Simulation summary

r2SCAN predicts that monoclinic Pt2Pd3Sc4 (space group C2/m) has a ΔEf of -1.03 eV per atom.
r2SCAN+U gives tetragonal TaZrCrO6 (space group P42nm) a ΔEf of -3.17 eV per atom.
r2SCAN+U+rVV10 gives rhombohedral MnNiRb2Cl6 (space group R-3m) a ΔEf of -1.74 eV per atom.
r2SCAN+rVV10 gives triclinic SnAuTe3 (space group P-1) a ΔEf of -0.08 eV per atom.
r2SCAN+rVV10 gives tetragonal ZnSrBr4 (space group I41/a) a ΔEf of -1.71 eV per atom.
r2SCAN+rVV10 gives CsKCa2Bi2 (space group P4mm) a ΔEf of -0.89 eV per atom.
r2SCAN+U+rVV10 gives trigonal VNpCsI6 (space group P312) a ΔEf of -1.22 eV per atom.
r2SCAN predicts that monoclinic Ga2CaTeO6 (space group C2/c) has a ΔEf of -2.03 eV per atom.
r2SCAN gives monoclinic AlBa2Si (space group P21/m) a ΔEf of -0.39 eV per atom.
r2SCAN gives monoclinic Tb2SmNa3S6 (space group C2/m) a ΔEf of -2.13 eV per atom.
r2SCAN predicts that tetragonal Au6MgGe (space group I4/mmm) has a ΔEf of -0.12 eV per atom.
r2SCAN predicts that BaScPd2Ga2 (space group P-3m1) has a ΔEf of -0.79 eV per atom.